Simulation summary

## Na2SrPbBr6 in R3
hybrid DFT (HSE06) results
calculated bandgap energy: 4.82 eV

## YAg2KCl6 in No. 148
PET-MAD-S 1.6 (machine-learned potential) results
isotropic shear modulus μ (Hill approximation): 6.54 GPa
isotropic Young's modulus in the Voigt–Reuss–Hill (VRH) scheme: 17.36 GPa
elastic stiffness constant C11: 33.05 GPa
elastic stiffness constant C12: 17.18 GPa
elastic stiffness constant C13: 10.09 GPa
elastic stiffness constant C33: 19.28 GPa